Simulation summary

According to SevenNet-l3i5+D3(BJ) (machine-learned potential), ZrGeSi$_{2}$O$_{8}$ in C2 has a formation energy per atom of -2.55 eV per atom.

According to PBEsol, Ru3AuAlB7 in Pm (+2% biaxial strain in the (001) plane) has a maximum first-shell B–neighbour separation r$_{max}$ of 2.260 Å and a strain perpendicular to the (001) plane of -2.587 %.